DFT results

Task: estimate the PBEsol+U result for Nb2AgCuO6 [P21] (remark: doubtful: it includes the strain energy of another functional's geometry).
Answer: mixing energy relative to CuNbO3 and AgNbO3 in the P21/c structure 14.24 meV/atom